Calculated properties

At the DFT-r2SCAN level, Ag2AsNi2P (space group P4mm, tetragonal) shows an electronic density of states near the Fermi level (within about 0.2 eV) of 0.688 states/eV per atom, a directionally averaged bare plasma frequency of 5.326 eV, a basal-plane Drude plasma energy ħω_p of 5.691 eV, a Drude plasma energy ħω_p along the c axis of 4.508 eV, a direction-averaged ρλ of 8.907 10⁻¹⁶ Ω m² and a (ρλ)_ab of 7.930 10⁻¹⁶ Ω m².
At the DFT-HSE06 level, As2SiTa3Zr3 (space group P-62m, hexagonal) shows an electronic density of states near the Fermi level (within about 0.2 eV) of 0.850 states/eV per atom.